First-principles data

compound  space group  case  method  remark  result
β-Si3N4(0001) with 6.0 NH2 and 6.0 NH per nm²  -  etch step (*N)2(*NH)SiBr + HF(g) → (*N)2(*NH)SiF + HBr(g) (HF replacing Br), 1.50 nm² cell  r2SCAN+rVV10  so low a frequency is only rough  lower-bound value of the transition structure's imaginary frequency 69 cm^-1
Al2Sc  Fd-3m, cubic  interstitial scandium (Sc(i))  r²SCAN  this method missed its lab check on diffusion in compounds; its lowest form is Sc on Al's site plus Al interstitial; a lower path may exist  E_mig 0.67 eV; sum of defect formation energy and migration barrier, stoichiometric crystal at 300 °C 5.41 eV; migration barrier relative to the lowest metastable state along the path 0.03 eV
NH2/OH/NH-terminated amorphous Si2N2O (1.7, 3.4 and 3.4 groups/nm², respectively)  -  reaction O-H* + SiMe3(NMe2) → O-SiMe3* + HNMe2 (SiMe3(NMe2) = (dimethylamino)trimethylsilane), slab cell with a surface area of 1.18 nm²  optB88-vdW//r2SCAN+rVV10  r2SCAN+rVV10 missed its lab check on barriers; its edge-sharing tetrahedra may be unusually reactive; one patch of a glass that a learned potential made; the slab has a lower form  activation barrier relative to the adsorbed state 0.47 eV; apparent activation energy relative to the separated reactants -0.47 eV
the gas-phase dissociative ionization e⁻ + SiMe2(OMe) → SiMe2 + OCH3⁺ (rearranged) + 2 e⁻  -  -  CCSD(T)//ωB97X-D3(BJ)  not checked against measurements  0 K thermochemical threshold energy 10.92 eV